Formula & Case & Theory & Remark & Result \\
\hline
aqueous-phase Si–H scission of SiHF2-H by the HF2⁻ ion & 3 additional explicit water molecules, 1 M etchant, associative mechanism & DLPNO-CCSD(T)/CBS//B3LYP-D4 plus ωB97M-V/SMD solvation & this method missed its lab check & G(reactant complex) − G(separated reactants) at 25 °C 32.8 kJ/mol; relative Gibbs energy of intermediate 1 (adduct, 25 °C, separated reactants = 0) -5.2 kJ/mol; ΔG(separated reactants → adduct Int2) at 25 °C 36.5 kJ/mol; Gibbs energy of the third transition state relative to the separated reactants (Si-H breaks and H transfer, 25 °C) 42.1 kJ/mol; product-complex free energy at 25 °C, referenced to the free reactants -123.6 kJ/mol \\
the aqueous cleavage of the Si-N bond of Si(NH2)3-NH2 (a cluster model of silicon nitride) by water (helped by NH3) & 3 further explicit waters, etchant at 1 mol/L, associative path & PBE0-D3(BJ)/SMD//B3LYP-D4 & this method missed its lab check & G(reactant complex) − G(separated reactants) at 25 °C 9.1 kJ/mol; relative Gibbs energy of intermediate 1 (adduct, 25 °C, separated reactants = 0) 57.8 kJ/mol; ΔG(separated reactants → adduct Int2) at 25 °C 0.8 kJ/mol; Gibbs energy ΔG at 25 °C of the third intermediate (an adduct) referenced to infinitely separated reactants -2.0 kJ/mol; free energy at 25 °C of the third activated complex (cleavage of the Si-N bond) with the separated reactants taken as zero -0.3 kJ/mol; product-complex free energy at 25 °C, referenced to the free reactants -47.4 kJ/mol \\